We ran r2SCAN+rVV10 on Lu2ZrS5 in Pnma, orthorhombic and found that its formation enthalpy is -2.11 eV/atom.
We ran r2SCAN on ZnIn7Ga2ON9 in Cm, monoclinic and found that its formation enthalpy is -0.33 eV/atom.
We ran r2SCAN+rVV10 on Th3P4-type Nd3Se4 and found that its formation enthalpy is -2.17 eV/atom.
We ran r2SCAN on ScTi2N3 in P-3m1, trigonal and found that its formation enthalpy is -2.02 eV/atom.
We ran r2SCAN on In2Si2O7 in C2/m, monoclinic and found that its formation enthalpy is -2.51 eV/atom.
When YAu8Al4 in I4/mmm, tetragonal is calculated with r2SCAN, the formation enthalpy is -0.50 eV/atom.
When AgNbN2 in R-3m, rhombohedral is calculated with r2SCAN+rVV10, the formation enthalpy is -0.53 eV/atom.
We ran r2SCAN+rVV10 on ThCu2P2 in P-3m1, trigonal and found that its formation enthalpy is -0.87 eV/atom.
We ran HSE06 on CdZnTeS in R3m, rhombohedral and found that its formation enthalpy is -0.71 eV/atom.
We ran r2SCAN on Y2(CN2)3 in C2/m, monoclinic and found that its formation enthalpy is -0.94 eV/atom.
We ran r2SCAN+rVV10 on Sr2MnTe6 in Amm2, orthorhombic and found that its formation enthalpy is -0.96 eV/atom.
When Gd2Be3W2O12 in I41/acd, tetragonal is calculated with r2SCAN, the formation enthalpy is -2.87 eV/atom.
We ran r2SCAN on Hf4MoN2 in I4/mmm and found that its formation enthalpy is -1.16 eV/atom.
We ran r2SCAN on ZrTaC2 in R-3m and found that its formation enthalpy is -0.90 eV/atom.
When Ag6Zn3Si5Te12 in R3, rhombohedral is calculated with r2SCAN, the formation enthalpy is -0.17 eV/atom.
We ran r2SCAN on MgZnB24C4 in Imm2, orthorhombic and found that its formation enthalpy is -0.11 eV/atom.
When FeScI in F-43m (no spin) is calculated with r2SCAN, the formation enthalpy is 0.18 eV/atom.
When InSbO3 in Pnma is calculated with r2SCAN+rVV10, the formation enthalpy is -1.57 eV/atom.
We ran rev-vdW-DF2 on SrZnOSe in Cmcm, orthorhombic and found that its formation enthalpy is -1.81 eV/atom.
When Y5Si3 in P63/mcm is calculated with r2SCAN, the formation enthalpy is -0.78 eV/atom.
When Li2Ni5TiO8 in Immm, orthorhombic is calculated with r2SCAN, the formation enthalpy is -1.79 eV/atom.
We ran r2SCAN on Sc4O5F2 in I4cm, tetragonal and found that its formation enthalpy is -3.92 eV/atom.
When GaSbO4 in Cmmm, orthorhombic is calculated with HSE06, the formation enthalpy is -1.64 eV/atom.
When MgNiO3 in R-3 is calculated with r2SCAN+U+rVV10, the formation enthalpy is -1.66 eV/atom.
We ran r2SCAN+rVV10 on Zn2InPSe2 in R3m, rhombohedral and found that its formation enthalpy is -0.65 eV/atom.
We ran r2SCAN on Sc3Zn2AlB12 in P6/mmm and found that its formation enthalpy is -0.33 eV/atom.
We ran r2SCAN on SrCo2Al9 in I41/amd and found that its formation enthalpy is -0.31 eV/atom.
When (NO)F·4HF in Cc, monoclinic is calculated with r2SCAN+rVV10, the formation enthalpy is -1.38 eV/atom.
When Zn2(BF4)As in I-42d, tetragonal is calculated with r2SCAN+rVV10, the formation enthalpy is -2.07 eV/atom.
We ran r2SCAN on Sr2ZnSbO6 in Fm-3m, cubic and found that its formation enthalpy is -2.16 eV/atom.
When ScNbO4 in I41, tetragonal is calculated with HSE06, the formation enthalpy is -3.19 eV/atom.
We ran HSE06+D3 on Ba3Mg2Cd4As6 in I4/mmm, tetragonal and found that its formation enthalpy is -0.86 eV/atom.